{"formula": "stepped H-covered Si(001)-(2×1) with SB steps of the rebonded type", "case": "reaction H* + H* → H2(g) (recombinative desorption) at the two atoms of the upper terrace's last dimer (Si-H and Si-H), 4.73 nm² cell", "xc": "r2SCAN+rVV10", "remark": "a bare dimer is flat rather than buckled in some state", "zero-point correction to the activation barrier [eV]": -0.09, "zero-point correction to the reaction energy (to the separated products) [eV]": -0.16}
{"formula": "amorphous SiO2 with 4.1 F per nm²", "case": "etch step (*O)SiF3 + CHF3(g) → *OCHF2 + SiF4(g) (CHF3 breaking the last Si-O back bond; once the site has reacted with 1 HF), at the Si that starts bonded to F at 1.56, F at 1.57, F at 1.57 and O at 1.61 Å, whose 1.61 Å bond breaks, 1.45 nm² cell", "xc": "r2SCAN+rVV10", "remark": "one patch of a glass that a learned potential made; one site of one small amorphous model; the surface is metastable, as it has a lower form", "zero-point correction to the activation barrier (from the adsorbed state) [eV]": -0.04, "zero-point correction to the transition-state energy (relative to the separated reactants) [eV]": -0.01, "zero-point correction to the adsorption energy before reaction [eV]": 0.04, "zero-point correction to the reaction energy (from the separated reactants to the separated products) [eV]": 0.00}